Computed values

- underdense amorphous InGaZnO4 of density 4.75 g/cm³, O atom (neighbours Zn at 1.92 Å (which has 4 O), In at 2.09 Å (4 O), In at 2.45 Å (6 O), In at 2.48 Å (5 O); 2.73 Å from the defect) at an O vacancy (charge +2; the missing O was bonded to 2 In and 1 Zn; nearest metals In at 2.2 Å, Zn at 2.3 Å, In at 2.4 Å, Ga at 3.2 Å and In at 3.5 Å), 1 eV line broadening, absolute energy scale set by the measured peak of ZnO: r2SCAN with a full core hole (remark: not checked against measurements; a learned potential made the glass; includes a lasting rearrangement of the glass) peak absorption cross section at the oxygen K edge (1st peak out of 5) 0.40 Mb, cross section at the 2nd of 5 maxima in the O K-edge NEXAFS 0.96 Mb, O K-edge XAS peak height (absolute cross section, 3rd of 5 peaks) 0.62 Mb, O K-edge XAS peak cross-section (peak 4 of 5) 0.69 Mb, O K-edge XAS peak cross-section (peak 5 of 5) 0.44 Mb
- amorphous InZnO_x (In/Zn = 1/1), O atom (of a hydroxyl; neighbours Zn at 2.02 Å (which has 4 O), In at 2.21 Å (6 O), Zn at 2.27 Å (5 O); H at 0.990 Å; 0.99 Å from the defect) at interstitial H (charge +1; as a hydroxyl; nearest metals Zn at 2.4 Å, In at 2.5 Å, Zn at 2.6 Å, In at 2.6 Å and In at 2.7 Å), 1 eV line broadening, absolute energy scale set by the measured peak of ZnO: LAK with a full core hole on r2SCAN geometries (remark: not checked against measurements; a learned potential made the glass) peak absorption cross section at the oxygen K edge (1st peak out of 2) 1.17 Mb, cross section at the 2nd of 2 maxima in the O K-edge NEXAFS 0.99 Mb
- amorphous In-Ga-Zn oxide (In:Ga:Zn = 2:1:1), O atom (neighbours Ga at 1.87 Å (which has 5 O), In at 2.09 Å (4 O), In at 2.19 Å (5 O); 1.52 Å from the defect) at an O vacancy (charge +2; the missing O was bonded to 2 In, 1 Ga and 1 Zn; nearest metals In at 2.1 Å, Zn at 2.4 Å, Ga at 2.4 Å, In at 2.7 Å and In at 3.5 Å), 1 eV broadening, energy scale calibrated to ZnO's measured peak: LAK with a full core hole on r2SCAN geometries (remark: not checked against measurements; a learned potential made the glass; the structure isn't a minimum in HSE06) peak absorption cross section at the oxygen K edge (1st peak out of 4) 1.07 Mb, cross section at the 2nd of 4 maxima in the O K-edge NEXAFS 0.60 Mb, O K-edge XAS peak height (absolute cross section, 3rd of 4 peaks) 0.62 Mb, O K-edge XAS peak cross-section (peak 4 of 4) 0.48 Mb